Calculated properties

[DFT-PBE] AuI (space group P63mc): calculated density = 7.734 g/cm^3, average nearest-neighbor distance = 2.811 Å, a = 4.630 Å, lattice parameter c = 7.493 Å, average distance from the Au site to its 4 nearest neighbors = 2.827 Å [measured: AuI (P42/ncm): density = 8.25 g/cm³ (293 K, pycnometry)]
[SevenNet-0 (machine-learned potential)] orthorhombic Pb2AsNbO6 (space group Pmm2) (remark: doubtful: it relaxed to a cell whose proportions differ from the given one's by over 8%): average volume per atom = 16.2 Å^3/atom
[PBE+U] triclinic Sr6Mn2Mo3O18 (space group P1): a = 5.603 Å, cell length b = 5.640 Å, lattice parameter c = 13.99 Å
[rev-vdW-DF2] h-boron nitride (space group P63/mmc), +2% isotropic strain within the (0001) plane: strain energy = 22.55 meV atom⁻¹, direction-averaged in-plane stress σ_ip (positive for tension) = 19.58 GPa
[PET-OMat-S (machine-learned potential)] IrNi3Cu2Al4 (space group P3m1): G_H = 46.97 GPa, VRH Young's modulus = 126.8 GPa, elastic constant C11 = 206.2 GPa, elastic constant C12 = 123.0 GPa, elastic constant C13 = 84.77 GPa, elastic constant C33 = 271.8 GPa
[MACE-MPA-0 (machine-learned potential)] Zn3Al2Ge3N8 (space group Pm): G_H = 49.92 GPa, VRH Young's modulus = 128.0 GPa
[r2SCAN+rVV10] rhombohedral Li2NbBiO6 (space group R-3), -3% isotropic strain within the (11-20) plane (remark: without LO-TO splitting): highest optical phonon frequency at Γ = 812 cm-1
[PET-OMat-S (machine-learned potential)] trigonal Hf2NbMoN4 (space group P3m1): B_0 = 266 GPa